Computed values

DFT-PBEsol gives SnGe (P63mc) an energy relative to the P2 phase of -54.97 meV/atom.